Computed values

Ba2Ag2AsSb (P-6m2), (11-20) surface, 7.0 Å film | HSE | theoretical E_gap: 0.59 eV
Ni7Li5 (Pmm2, No. 25) | r²SCAN | volume: 11.5 Å3/atom
Zn3V2O8 (Cmce, No. 64), Zr on the vanadium site, 1 of 4 replaced | r²SCAN | ΔE_sub: 0.35 eV
Zr2Sn3Se10 (C2/m, No. 12) | rVV10 | lowest optical phonon frequency at Γ (imaginary shown as negative): 37.61 cm^-1
FrCdI3 (C2/m, No. 12) | GGA-PBEsol | bulk modulus B0: 7 GPa
(110) zinc-blende AlAs surface (F-43m, No. 216), t_film = 4.0 Å | PBEsol+D3(BJ) | E_vac − E_CBM: 3.75 eV; vs experiment: AlAs (zincblende, F-43m): electron affinity 3.51 eV (298 K)
Sr2Ca2Mg2P2BiSb (Cm, No. 8) | r²SCAN | formation energy per atom: -1.13 eV atom⁻¹
Ga2SSe2 (Cm, No. 8), neutral missing Se atom (3-fold site), relative to the pure elements, supercell of 30 atoms | GGA-PBEsol | formation enthalpy: 2.62 eV
Ba3UAgS6 (R-3c), Ta substituting for U, 1 in 4 | SevenNet-0 (machine-learned potential) | ΔE_sub: 1.55 eV
MgCdZn2O4 (P-42m), neutral Zn-on-Mg antisite, 32-atom cell | DD-r²SCANH | theoretical maximum bandgap in the neighbourhood of the Fermi energy: 3.151 eV | theoretical energy separation between the highest filled and lowest empty states: 3.151 eV
Na2TcI6 (R-3, No. 148) | HSE (remark: doubtful: the cells may be in different spin or electronic states, so their differences needn't come from the stated change) | density of states N(E) averaged over approximately EF ± 0.2 eV: 1.041 states/eV per atom
Mg2CdZn2Te5 (I-4m2) | r²SCAN | electron effective mass: 0.15 m₀
BaAuO2 (P6_3/mmc, No. 194) | GGA-PBEsol (remark: doubtful: a missing or small moment may come from starting with too little spin, or none) | density of states N(E) averaged over approximately EF ± 0.2 eV: 1.495 states/eV per atom
TiTaW2 (Imm2, No. 44) | vdW-DF2 | lowest optical phonon frequency at Γ (imaginary shown as negative): 117.2 cm^-1
ordered Ta1.5Nb1.5WC2 (P3m1, No. 156), P on the C site (next to 3 Nb and 3 W), 1 of 16 replaced | r²SCAN+SOC (remark: doubtful: it includes the strain energy of another functional's geometry) | ΔE_sub: 1.87 eV
(10-10) Sc2ZrO surface (P6_3/mmc, No. 194), t_film = 5.4 Å | GGA-PBEsol | E_vac − EF: 3.21 eV
Sc12ZnIn3 (P4/mmm, No. 123), Pb on the In site (site 2 of 2), 1 of 6 replaced | HSE (remark: doubtful: it includes the strain energy of another functional's geometry) | ΔE_sub: 0.08 eV
YInGeS4 (P2_1, No. 4), Cl on the S site (site 1 of 4), 1 of 16 replaced | TASK | cell spin magnetic moment: 1 μ_B | maximum local spin moment: 0.220 μ_B
LiRhSe2 (P-3m1, No. 164), neutral interstitial Ar atom, supercell of 36 atoms | HSE | theoretical maximum bandgap in the neighbourhood of the Fermi energy: 1.242 eV | theoretical energy separation between the highest filled and lowest empty states: 1.242 eV
IrNi3Si2 (Pmc2_1, No. 26) | LDA | density of states N(E) averaged over approximately EF ± 0.4 eV: 0.314 states/eV per atom
In2GaTeSe2 (Cm, No. 8) | r²SCAN+D3(BJ) | electron effective mass: 0.12 m₀
8H-SiC (P63mc), Sn substituting for Si (site 4 of 4), 3.12% Sn | r²SCAN | theoretical maximum bandgap in the neighbourhood of the Fermi energy: 1.996 eV | theoretical energy separation between the highest filled and lowest empty states: 1.996 eV; vs experiment: undoped SiC (8H, P63mc): band gap 2.86 eV (indirect, exciton gap)
Ag8Sn (I4/mmm, No. 139) | HSE12s (remark: doubtful) | density of states N(E) averaged over approximately EF ± 0.4 eV: 0.223 states/eV per atom
(11-20) MoNi2 surface (P6/mmm, No. 191), t_film = 10.1 Å | HSE (remark: doubtful: it includes the strain energy of another functional's geometry) | surface energy per unit area: 2.84 J m-2
LiNbO3-type ZnTiO3 (R3c), C substituting for Zn, 1 in 8 | r²SCAN (remark: doubtful: two programs disagree under PBEsol) | cell spin magnetic moment: 2 μ_B | maximum local spin moment: 0.439 μ_B
MgCdCu3Si (P63mc) | TM (remark: doubtful) | density of states N(E) averaged over approximately EF ± 0.4 eV: 0.228 states/eV per atom
Y3CuGa2Al3 (P31m), neutral Al vacancy, 27-atom cell | r²SCAN+SOC | density of states N(E) averaged over approximately EF ± 0.4 eV: 0.356 states/eV per atom
Ta (Im-3m, No. 229), substitutional Co impurity, 1 of 32 replaced | r²SCAN | a-axis lattice constant: 3.289 Å | average of the 8 shortest interatomic distances from the doping site: 2.781 Å | per-atom volume change ΔV/V0: -1.381 %
(001) TaNb2 surface (I4/mmm, No. 139), t_film = 14.8 Å | HSE | density of states N(E) averaged over approximately EF ± 0.2 eV: 0.843 states/eV per atom
Mg2Zn4Se5Te (Cm, No. 8) | SCAN (remark: doubtful: it includes the strain energy of another functional's geometry) | formation energy per atom: -0.92 eV atom⁻¹
As2O3, neutral missing O atom (site 2 of 3) in a sheet, supercell of 20 atoms | GGA-PBEsol | E_vac − E_CBM: 2.69 eV
(010) ScZnSn surface (Pnma, No. 62), t_film = 8.6 Å | LDA | E_vac − EF: 4.03 eV